Simulation summary

Compound & Space group & Method & Result \\
\hline
orthorhombic Mn2CrMo2O12 & Pbcn & r²SCAN & formation energy -1.99 eV per atom \\
triclinic Ba3CaMgSi2N6 & P-1 & r²SCAN & net magnetic moment 0.00 μB per atom \\